First-principles data

| formula | space group | system | method | remark | result |
|---|---|---|---|---|---|
| amorphous Ga-Zn mixed oxide with a molar Ga-to-Zn ratio of 1:5 | - | O atom (neighbours Zn at 1.83 Å (which has 4 O), Zn at 1.90 Å (4 O), Zn at 1.90 Å (4 O); 3.15 Å from the defect) at an O vacancy (charge 0; the missing O was bonded to 4 Zn; nearest metals Zn at 1.4 Å, Zn at 1.9 Å, Zn at 1.9 Å, Ga at 3.3 Å and Zn at 3.5 Å) | HSE06 on r2SCAN geometries | such values missed their lab check; a learned potential made the glass | NQCC C_Q for ¹⁷O 4.74 MHz; quadrupolar asymmetry parameter η$_{Q}$ 0.43 |
| PtSi | Pnma | free-standing 0.76 nm diameter [001] nanowire, 18 atoms per repeat, as Pt9Si9 | PBEsol on rescaled r2SCAN geometries | not checked against measurements; partly reconstructed from the ideal cut | formation energy per atom relative to the parent bulk crystal at 0 K 0.913 eV atom⁻¹; excess energy normalized by the nominal surface area at 0 K 1.86 J m-2 |
| α-cristobalite SiO$_{2}$(101) surface with a single-silanol density of 4.9 nm⁻² | - | reaction O-H* + SiH(NMe2)3 → O-Si(NMe2)3* + H2 (first ligand exchange), lateral cell area of 1.63 nm² | r2SCAN+rVV10 | not checked against measurements | energy of adsorption before reaction, with negative values for bound states -0.99 eV; reaction energy from separated reactants to separated products -1.91 eV; reaction energy from separated reactants to adsorbed products, before desorption -1.96 eV; ΔE$_{des}$ of the gaseous product 0.05 eV |
| alpha-Al$_{2}$O$_{3}$ | R$\bar{3}$c | Vac$_{O}$–Mg$_{Al}$ complex, charge 0, spin 1/2, about C1 symmetry, nucleus: O with 4 Al at 1.85 to 2.00 Å, 1.96 Å from the atom with the most spin | r2SCAN on HSE06 geometries | in a test radical the isotropic part was over 25% off the all-electron value | ¹⁷O isotropic hyperfine coupling constant -38.6 MHz; ¹⁷O dipolar hyperfine coupling T (A∥ = a$_{iso}$ + 2T) -6.03 MHz |
| ZnO | - | C$_{Zn}$ center | HSE06 | - | d$_{NN}$(C–O) at q = +2 1.30 Å; off-centre displacement of the C atom at charge +2 0.61 Å |
| AlMe2Cl adsorbed on bare Ge(100), with buckled dimers (p(2×2)) | - | coverage 0.78 per nm², reacted: split into AlCH3Cl (on Ge) and CH3 (on Ge), 1 Al-C bond opened | RPBE-D3//r2SCAN+rVV10 | the same calculation in r2SCAN+rVV10 missed its lab check; counts from the monomer, though the vapour can be largely dimers; other products may be lower | energy change on reactive adsorption of the gas-phase molecule (negative if exothermic) -1.45 eV |
| aminated monoclinic HfO2(001), with 3.8 bridging NH2 and 3.8 bridging OH per nm² | - | band of the twist of NH2 bonded to two Hf (mixed with the wag of NH2 bonded to two Hf; 4 modes per cell), A$_{cell}$ = 1.1 nm² | r2SCAN+rVV10 | - | share of the assigned vibration in the band 65 % |
| splitting of a free TaCl$_{5}$(C$_{2}$H$_{4}$) molecule into neutral TaCl$_{4}$(C$_{2}$H$_{4}$) and Cl fragments | - | - | B2GP-PLYP-D3(BJ)//ωB97X-D3(BJ) | not checked against measurements | BDE(0 K) 3.56 eV |